{"formula": "Sn5Ge3O8", "sg": "Imm2", "case": "+1.5% biaxial strain in the (001) plane", "xc": "r2SCAN+rVV10", "conduction-band effective mass [m₀]": 0.26}